DFT results

compound & space group & case & functional & calculated E$_{gap}$ [eV] \\
\hline
CdGePSb & I2$_1$2$_1$2$_1$ & lattice fixed to that of CdGePAs & r2SCAN meta-GGA & 0.57 \\
C$_4$Cl$_3$CoO$_4$Sn & R3 & - & PBEsol+DMFT & 2.99 \\
RbTe & Pbam & +0.8% uniaxial strain along [100] & HSE06@PBE & 1.61 \\
BaPdSiGe2 & I4mm & +2.25% biaxial strain in the (001) plane, other dimensions held & r2SCAN meta-GGA & 0.00 \\
Bi2Sb2STe5 & R3m & +2% uniaxial strain along [11-20] & PBEsol0 & 1.19 \\
Ba$_2$Ag$_4$In$_3$Ga & P$\bar{4}$m2 & +1% uniaxial strain parallel to [110] & MN15-L & 0.00 \\
Bi$_2$Si$_3$O$_9$ & P6$_3$/m & (10$\bar{1}$0)-plane biaxial strain: +1.5% & DFT (PBEsol) & 3.50 \\
ThCr2Ge2 & I4/mmm & - & r2SCAN meta-GGA & 0.00 \\
CdZn$_5$SSe$_5$ & P3m1 & -0.8% uniaxial strain parallel to [11$\bar{2}$0] & HSE06 hybrid DFT & 2.29 \\
AgNi$_8$CuSn$_2$ & P3m1 & - & AM05 & 0.00 \\
SeO$_2$ & P1 & - & HSE06+D3(BJ) & 4.73 \\
TaAgCu & P4/nmm & - & AM05 & 0.00 \\